First-principles data

rev-vdW-DF2 predicts that RhCp(CO)2 adsorbed on Rh(100) (remark: this method missed its lab check on binding energies; an adsorbate's ring lies on the surface, and has nearly left its metal) has a harmonic free energy of adsorption at 10 Pa (200 °C) of -2.75 eV, a harmonic free energy of adsorption at 10 Pa (300 °C) of -2.44 eV and a harmonic free energy of adsorption at 10 Pa (400 °C) of -2.15 eV.

r2SCAN molecular dynamics gives the recoil ejection of H from the surface of clean Ge(100)-p(2×2) buckled-dimer surface after addition of 0.8 HF per nm² (H atom 0.14 Å below the topmost atom, with 1 H-Ge bond to the surface, 3.259 eV recoil along the outward surface normal, 1.28 nm² cell, 0 K, single trajectory) a force pulling the H back (at 2.29 fs) of 2.67 eV/Å, a force pulling the H back (at 5.35 fs) of 2.12 eV/Å, a force pulling the H back (at 9.99 fs) of 0.66 eV/Å and a force pulling the H back (at 16.61 fs) of 0.26 eV/Å.

r2SCAN+rVV10 gives a single W adatom on the Cu(100) surface whose outermost layer is one-quarter Mg (remark: the adatom is metastable, as it's lower once it enters or rearranges the surface; functionals disagree on its spin; the added element's arrangement is assumed) a distance to the nearest Cu atom (at its lowest site) of 2.43 Å, a height above the clean surface's outermost atom (at its lowest site) of 1.43 Å, a Bader charge (at its lowest site) of -0.15 e and a magnitude of its Hirshfeld spin moment (at its lowest site) of 3.42 μB.

RPBE on r2SCAN geometries gives Nb migration by the vacancy mechanism in NiAl (Pm-3m) (on Ni's site, paired with a vacancy of Ni) (remark: not checked against measurements) a solute-vacancy binding energy (positive if they attract) of 0.16 eV.

PBEsol on r2SCAN geometries predicts that interstitial Mg in amorphous SiOCN containing 11% H (q = +1 e, Fermi level in mid-gap, arithmetic mean over the global-minimum sites of the cells) (remark: not checked against measurements; the glass is a bond-switching model; charge or spin leaves the guest in some cells; the glass settled further in some cells) has a solution energy (against bulk Mg) of 0.38 eV and a solution energy (against a free Mg atom) of -1.33 eV.

PBE0-D3(BJ)//ωB97X-D3(BJ) gives the gas-phase dissociative ionization e⁻ + CoFCl(tmeda) → CoCl(tmeda)⁺ + F + 2 e⁻ (tmeda: tetramethylethylenediamine) (remark: not checked against measurements) a thermochemical threshold energy at 0 K of 10.47 eV.

HSE gives the B-Mg pair (B_Si–Mg_Si) in α-quartz SiO2 (P3221, no. 154) (lowest-energy configuration for each charge state) (remark: the supercell may bias an open shell's anisotropy; not checked against measurements) a lowest principal value of the elastic dipole (positive if it expands the crystal) (charge -2, Fermi level at the valence band top) of -3.6 eV, a middle principal value of the elastic dipole (positive if it expands the crystal) (charge -2, Fermi level at the valence band top) of 0.2 eV and a highest principal value of the elastic dipole (positive if it expands the crystal) (charge -2, Fermi level at the valence band top) of 6.5 eV.

r2SCAN + one-dimensional multiphonon theory with HSE06 coupling predicts that Sr on Zr's site in monoclinic ZrO2 (P21/c) (net spin 2 μB at charge +2 and 1 μB at charge +1, in a metastable form at charge +1) (remark: the same atoms are lower as another defect; one charge would lose its carrier to a band; the host also self-traps holes; from an extrapolated curve; such values missed their lab check badly, and real capture can be far faster) has a direct multiphonon capture cross-section at 300 K (hole capture at charge +1) of 7.2e-21 cm².

HSE predicts that Bi on Sb's site in zinc-blende InSb (F-43m) (with the pure elements as reservoirs) (remark: an unsure finite-size correction; not checked against measurements) has a formation energy with Fermi level in mid gap of 0.37 eV, a most stable charge with Fermi level in mid gap of 0.00 e and a formation energy with Fermi level at valence band top (charge 0) of 0.37 eV.

r2SCAN+rVV10 gives one Zr atom on substrate-free monolayer 1H-MoTe2 with an isolated O_Te point defect in the top Te sublayer (at its most stable site) (remark: at its deepest site the atom has taken the place of one Mo, which it pushed off) a height above the sheet's mid-plane of 0.01 Å, a Bader charge of Zr of 1.69 e, a Hirshfeld moment of Zr of 0.00 μB, a net spin moment of 0.0 μB, a shortest Zr-O distance of 2.03 Å and a shortest Zr-Mo distance of 2.67 Å.

r²SCAN gives the F-Sc pair (F_C–Sc_Si) in 4H-SiC (4H polytype, charge +2, on the C site with 4 Si at 1.88 to 1.90 Å and the Si site with 4 C at 1.88 to 1.89 Å, atom: C with 3 Si at 1.83 to 1.84 Å and 1 Sc at 2.08 Å, 2.1 Å from the defect) a Bader charge of C (ground state) of -2.60 e and a change in the Bader charge of C (from the perfect crystal) of 0.13 e.

binary-encounter-Bethe (BEB) theory on G0W0 levels//ωB97X-D3(BJ) predicts that gaseous TiF4(SMe2) (name: (dimethyl sulfide)tetrafluorotitanium) (remark: not checked against measurements) has an electron-impact ionization rate coefficient (Maxwellian electrons, kT = 2 eV) of 1.7e-16 m³/s, an electron-impact ionization rate coefficient (Maxwellian electrons, kT = 3 eV) of 1.8e-15 m³/s, an electron-impact ionization rate coefficient (Maxwellian electrons, kT = 5 eV) of 1.5e-14 m³/s and an electron-impact ionization rate coefficient (Maxwellian electrons, kT = 10 eV) of 9.4e-14 m³/s.

HISS gives a substitutional Mn impurity at the In site in zinc-blende InP (F-43m, no. 216) (spin magnetic moments of 4 and 5 μB in charge states 0 and -1, respectively) (remark: such values missed their lab check) an effective phonon energy (charge 0, along the 0/-1 configuration coordinate) of 13 meV, a relaxation energy (charge -1, from the geometry of charge 0) of 0.08 eV, a Huang Rhys factor (charge -1, from the geometry of charge 0) of 3.8, an effective phonon energy (charge -1, along the 0/-1 configuration coordinate) of 17 meV and an emission width at 0 K (electron capture at charge 0) of 0.11 eV.

HSE06 on r2SCAN geometries gives an O atom (neighbours Ga at 2.01 Å (which has 5 O), In at 2.12 Å (5 O), In at 2.16 Å (5 O), In at 2.32 Å (5 O); 2.4 Å from the defect) at an O vacancy (charge +2; the missing O was bonded to 1 In and 2 Ga; nearest metals Ga at 1.9 Å, Ga at 2.1 Å, In at 2.4 Å, In at 3.4 Å and In at 3.6 Å) in amorphous InGaO_x (In/Ga = 1/1) (remark: such values missed their lab check; a learned potential made the glass) a quadrupole coupling C_Q of ¹⁷O of -1.76 MHz and a field-gradient asymmetry η of 0.68.

harmonic transition-state theory on r2SCAN+rVV10//rev-vdW-DF2 gives the reaction MoCp2Cl2* → MoCp2Cl* + Cl* on Mo(110) (remark: the same calculation in rev-vdW-DF2 missed its lab check on barriers; it probably has a faster way to split; further bonds break past the saddle) a log10 of the forward rate constant in s⁻¹ (200 °C) of 9.6, a log10 of the forward rate constant in s⁻¹ (300 °C) of 10.1, a log10 of the forward rate constant in s⁻¹ (400 °C) of 10.5 and a log10 of the reaction probability per collision from the gas (300 °C) of 0.0.

r²SCAN gives an O atom (bonded to 1 In and 2 Ga; 3.55 Å from the defect) at an O vacancy (charge 0; the missing O was bonded to 1 In and 2 Ga; nearest metals Ga at 1.6 Å, In at 1.7 Å, Ga at 2.2 Å, Zn at 2.9 Å and In at 3.1 Å) in amorphous In-Ga-Zn-O (In:Ga:Zn = 2:3:1) (remark: such values missed their lab check; a learned potential made the glass) a quadrupole coupling C_Q of ¹⁷O of 5.42 MHz and a field-gradient asymmetry η of 0.33.

HSE06 ΔSCF on r2SCAN+rVV10 geometries gives a Hf atom (in C9H17HfN2; bonded to 2 N and 5 C, and to F of the surface) of reacted HfCp(NMe2)3 (split into C9H17FHfN2 (with F from the slab, with no bond to the surface) and C2H6N (on Si)) on F-terminated Si(100)-(2×1) (one F per dimer atom) (0.85 nm⁻² coverage) (remark: not checked against measurements; other products may be lower; less sure for a transition metal in a compound) a core-level Hf 4f7/2 binding-energy shift (relative to Hf bonded to 3 N and 5 C in gaseous HfCp(NMe2)3) of 1.06 eV.

r2SCAN molecular dynamics gives the Se primary knock-on atom (PKA) in WSe2 (2H polytype, coordination 3 to W, 168-atom box at 0 K, r2SCAN+rVV10-relaxed lattice, recoil direction about 3° from [11-20], 47° away from a neighbour bond, impact parameter 0.2 Å relative to the Se atom 3.3 Å ahead) (remark: not checked against measurements; from the kinematics of one head-on collision with a free atom) a minimum Xe ion energy to give the threshold recoil (for any lasting damage) of 30.3 eV and a minimum electron energy to give the threshold recoil (for any lasting damage) of 632 keV.

r²SCAN predicts that an O atom (bonded to 3 In and 1 Zn at 2.02 to 2.24 Å) in amorphous In-Ga-Zn-O (In:Ga:Zn = 2:1:2) (quenched, defect-free, sample ID 6) (remark: such values missed their lab check; a learned potential made the glass) has a quadrupole coupling C_Q of ¹⁷O of 2.45 MHz and a field-gradient asymmetry η of 0.31.

HSE predicts that the Hf-vacancy pair (Hf_Ge–Va_O) in α-quartz GeO2 (P3121, no. 152) (lowest-energy configuration for each charge state) (remark: the pair may not be bound; its two charges lie on unlike sites or axes; not checked against measurements) has a transition level above the valence band top at a hydrostatic volume change of -1.5% (+2/0) of 3.318 eV, a transition level above the valence band top at a hydrostatic volume change of +1.5% (+2/0) of 3.304 eV, a transition level above the valence band top at -2% biaxial strain in the (001) plane (+2/0) of 3.334 eV, a transition level above the valence band top at +2% biaxial strain in the (001) plane (+2/0) of 3.254 eV, a transition level above the valence band top at -1% strain under uniaxial stress along [100] in the most favourable orientation (+2/0) of 3.310 eV and a transition level above the valence band top at +1% strain under uniaxial stress along [100] in the most favourable orientation (+2/0) of 3.292 eV.

r2SCAN+rVV10 predicts that a surface W atom (bonded to 10 W, and to C and Ni of the adsorbate; level with the adsorbate-free surface's top heavy atom; one of 2 alike) beside the adsorbed product of the step Ni(CO)4 → Ni(CO)3* + CO* on bare (110)-oriented tungsten surface (0.88 nm⁻² coverage) (remark: the product may have lower forms) has a shortest bond length W-W of 2.70 Å, a longest bond length W-W of 3.19 Å, a bond length W-C (to the adsorbate) of 2.09 Å and a bond length W-Ni (to the adsorbate) of 2.61 Å.

LAK on r2SCAN geometries predicts that an O atom (bonded to 4 Zn; 3.19 Å from the defect) at interstitial H (charge -1; as H on metal; nearest metals Zn at 1.5 Å, Zn at 2.0 Å, Zn at 2.7 Å, Zn at 2.8 Å and Zn at 3.0 Å) in amorphous GaZnO_x (Ga/Zn = 1/5) (remark: such values missed their lab check; a learned potential made the glass; usually not the lowest form at this charge) has a quadrupole coupling C_Q of ¹⁷O of 2.34 MHz.

binary-encounter-Bethe (BEB) theory on G0W0 levels//ωB97X-D3(BJ) gives gaseous CHFClBr (name: bromochlorofluoromethane) (remark: not checked against measurements) a total electron-impact ionization cross section at 12 eV of 0.174 Å², a total electron-impact ionization cross section at 15 eV of 1.39 Å², a total electron-impact ionization cross section at 20 eV of 3.62 Å², a total electron-impact ionization cross section at 30 eV of 6.91 Å², a total electron-impact ionization cross section at 50 eV of 9.72 Å² and a total electron-impact ionization cross section at 70 eV of 10.4 Å².

harmonic transition-state theory on RPBE//rev-vdW-DF2 predicts that RhCl(CO)2(ad) → Rh(CO)2(ad) + Cl(ad) on Al/Rh-terminated RhAl(110) precovered with CH3CH(CH2)CH3 at 3.0 × 10¹⁴ cm⁻² (slab area 1.01 × 10⁻¹⁴ cm² per cell) (remark: may be too fast, as any rise to the separated fragments isn't counted) has a log10 of the forward rate constant in s⁻¹ (200 °C) of 13.0, a log10 of the forward rate constant in s⁻¹ (300 °C) of 13.1, a log10 of the forward rate constant in s⁻¹ (400 °C) of 13.1 and a log10 of the reaction probability per collision from the gas (300 °C, if the layer doesn't block it) of -0.1.

r2SCAN+rVV10//rev-vdW-DF2 predicts that adsorbed Zn(C2H5)2 on Ru(0001) bearing 1.3 preadsorbed 1,1,1,5,5,5-hexafluoroacetylacetonate (hfac) groups per nm² (1.59 nm² cell, hfac: hexafluoroacetylacetonate) (remark: the same calculation in rev-vdW-DF2 missed its lab check on clean surfaces; an adsorbed state may be short-lived; it may split as it lands) has an adsorption energy (negative if bound) of -0.65 eV.

optB88-vdW on rev-vdW-DF2 geometries gives an ordered monolayer of the thiol C7H8S (R-SH → RS* + H*, R = benzyl, H* on a surface anion) on bare α-Al2O3(0001) slab (packing density 5.11 molecules/nm², 2 per supercell) (remark: this kind of calculation missed its lab check; such changes were mostly too negative) a change in work function on coating (the step in the vacuum level, with no band bending) of 0.95 eV.

ωB97X-D3(BJ) predicts that gas-phase silyl group transfer between GeH4 and SiHCl3 producing GeH3SiCl3 and H2 has a Ge-H distance (reacting bond in the first reactant) of 1.53 Å, a Ge-H Mayer bond order (reacting bond in the first reactant) of 0.96, a Hirshfeld charge on the Ge in the first reactant of 0.24 e, a H-Si distance (reacting bond in the second reactant) of 1.47 Å and a H-Si Mayer bond order (reacting bond in the second reactant) of 0.94.

r²SCAN predicts that a Ga atom (bonded to 5 O; to 4 O without the defect; 2.76 Å from the defect) at an O vacancy (charge +2; the missing O was bonded to 3 Ga; nearest metals Ga at 1.9 Å, Ga at 2.2 Å, Ga at 2.8 Å, Ga at 3.0 Å and Ga at 3.3 Å) in amorphous In-Ga oxide (In:Ga = 1:5) (remark: not checked against measurements; a learned potential made the glass; includes a lasting rearrangement of the glass; without the cell's charged background, about 0.2 eV higher per unit of positive charge; with the core hole its sign may differ) has an initial-state Ga 1s binding-energy shift (relative to its element's mean in the defect-free film) of 0.05 eV and an initial-state Ga 1s binding-energy shift (relative to the same atom without the defect) of 0.07 eV.

r²SCAN gives an O atom (bonded to 3 Ga; 2.96 Å from the defect) at interstitial H (charge -1; as H on metal; nearest metals Ga at 1.5 Å, Ga at 2.5 Å, Ga at 2.8 Å, Ga at 3.2 Å and Ga at 3.4 Å) in amorphous Ga2O3 (a-Ga2O3) (remark: not checked against measurements; a learned potential made the glass; usually not the lowest form at this charge; without the cell's charged background, about 0.2 eV higher per unit of positive charge; with the core hole its sign may differ) an initial-state O 1s binding-energy shift (relative to its element's mean in the defect-free film) of 0.45 eV and an initial-state O 1s binding-energy shift (relative to the same atom without the defect) of 0.04 eV.

r²SCAN predicts that polar Pca2₁ HfO2 containing Ba on 6.25% of cation sites together with compensating O-site vacancies on 3.12% of O sites ((001)-oriented film at -2% epitaxial strain, biaxial, one Hf30Ba2O62 special quasirandom structure, uniform switching through the Pbcm phase, oxygen ions passing through the cation planes) (remark: the same calculation in r2SCAN+rVV10 missed its lab check; real films switch at far lower fields) has an intrinsic coercive field from the path's steepest slope (forward) of 20.5 MV/cm and an intrinsic coercive field from the path's steepest slope (backward) of 17.3 MV/cm.

scalar-relativistic r2SCAN gives an isolated system of one neutral osmium atom and one neutral mercury atom (lowest-lying state found, taken as positive with the positive pole at Hg) a dipole moment (1 Å apart) of -1.57 D, a dipole moment (1.1 Å apart) of 1.12 D, a dipole moment (1.2 Å apart) of 0.12 D, a dipole moment (1.3 Å apart) of -0.31 D, a dipole moment (1.4 Å apart) of 0.19 D and a dipole moment (1.5 Å apart) of 0.81 D.

RPBE//rev-vdW-DF2 predicts that the reaction CH3NH* → CH3* + NH* on Mo/Si-terminated tetragonal MoSi2(110) has an activation barrier from the adsorbed reactant of 1.69 eV.